First-principles data

HSE06 on r2SCAN+rVV10 geometries gives a 4-layer stack of H-MoTe2 in AbA BcB AbA BcB stacking (stacking order: bottom → top, anions: uppercase, applied field: D/ε0 out of plane, positive direction: up, geometry: fixed, step: top vacuum − bottom vacuum, bare field drop: excluded) (remark: not checked against measurements) a potential step at an applied field of -2 V/nm of -5053.1 mV, a potential step at an applied field of 0 V/nm of -51.5 mV and a potential step at an applied field of 2 V/nm of 4949.7 mV.
HSE06 on r2SCAN+rVV10 geometries gives an R-type WSe2 homobilayer with AbA BcB stacking (stacking order: bottom → top, anions: uppercase, applied field: D/ε0 out of plane, positive direction: up, geometry: fixed, step: top vacuum − bottom vacuum, bare field drop: excluded) (remark: not checked against measurements) a potential step at an applied field of -2 V/nm of -2244.0 mV, a potential step at an applied field of 0 V/nm of -44.7 mV and a potential step at an applied field of 2 V/nm of 2154.4 mV.
rev-vdW-DF2 gives a 3-layer stack of BN in Ab Bc Ab stacking (stacking order: bottom → top, anions: uppercase, applied field: D/ε0 out of plane, positive direction: up, geometry: fixed, step: top vacuum − bottom vacuum, bare field drop: excluded) (remark: not checked against measurements) a potential step at an applied field of -2 V/nm of -1256.8 mV, a potential step at an applied field of -1 V/nm of -628.5 mV, a potential step at an applied field of -0.4 V/nm of -251.4 mV, a potential step at an applied field of 0 V/nm of 0.0 mV, a potential step at an applied field of 0.4 V/nm of 251.4 mV and a potential step at an applied field of 1 V/nm of 628.5 mV.
HSE06 on r2SCAN+rVV10 geometries predicts that an antiparallel MoS2/WS2 van der Waals bilayer with stacking sequence AbA/CbC (bottom layer first) (sites lettered from the bottom, anions in capitals, strained to a common lattice, in an applied vertical field D/ε0, positive upward, atoms held fixed, steps are vacuum above minus below, without the applied field's own drop) (remark: not checked against measurements) has a potential step at an applied field of -2 V/nm of -1996.4 mV, a potential step at an applied field of 0 V/nm of 21.7 mV and a potential step at an applied field of 2 V/nm of 2040.5 mV.
HSE06 on r2SCAN+rVV10 geometries gives a 3-layer stack of MoSe2 in AbA CaC AbA stacking (sites lettered from the bottom, anions in capitals, in an applied vertical field D/ε0, positive upward, atoms held fixed, steps are vacuum above minus below, without the applied field's own drop) (remark: not checked against measurements) a potential step at an applied field of -2 V/nm of -3318.5 mV, a potential step at an applied field of 0 V/nm of 0.0 mV and a potential step at an applied field of 2 V/nm of 3318.3 mV.
r2SCAN+rVV10 predicts that a bilayer of MoSSe (S-Mo-Se from the bottom) on MoSSe (Se-Mo-S from the bottom) in AbA BcB stacking (sites lettered from the bottom, anions in capitals, in an applied vertical field D/ε0, positive upward, atoms held fixed, steps are vacuum above minus below, without the applied field's own drop) (remark: not checked against measurements) has a potential step at an applied field of -2 V/nm of -2206.5 mV, a potential step at an applied field of -1 V/nm of -1136.2 mV, a potential step at an applied field of -0.4 V/nm of -494.2 mV, a potential step at an applied field of 0 V/nm of -66.1 mV, a potential step at an applied field of 0.4 V/nm of 362.0 mV and a potential step at an applied field of 1 V/nm of 1003.9 mV.
LDA gives 4 ML WS2 with layer sequence (AbA)(BcB)(CaC)(AbA) (stacking order: bottom → top, anions: uppercase, applied field: D/ε0 out of plane, positive direction: up, geometry: fixed, step: top vacuum − bottom vacuum, bare field drop: excluded) (remark: not checked against measurements) a potential step at an applied field of -2 V/nm of -4379.2 mV, a potential step at an applied field of -1 V/nm of -2310.7 mV, a potential step at an applied field of -0.4 V/nm of -1067.2 mV, a potential step at an applied field of 0 V/nm of -238.3 mV, a potential step at an applied field of 0.4 V/nm of 590.6 mV and a potential step at an applied field of 1 V/nm of 1833.9 mV.
r2SCAN+rVV10 gives 2L HfSe2 with antiparallel AbC-AcB stacking order (stacking order: bottom → top, anions: uppercase, applied field: D/ε0 out of plane, positive direction: up, geometry: fixed, step: top vacuum − bottom vacuum, bare field drop: excluded) (remark: not checked against measurements) a potential step at an applied field of -2 V/nm of -1988.7 mV, a potential step at an applied field of -1 V/nm of -964.3 mV, a potential step at an applied field of -0.4 V/nm of -349.9 mV, a potential step at an applied field of 0 V/nm of 59.9 mV, a potential step at an applied field of 0.4 V/nm of 469.8 mV and a potential step at an applied field of 1 V/nm of 1084.7 mV.